trigonal tantalum heminitride (No. 162); HSE06; density of states N(E) averaged over approximately EF ± 0.4 eV 0.279 states/eV per atom